Ca2InCoO5 (Cc) was studied in PBE+U, where its maximum site-projected spin moment equals 2.950 μ_B.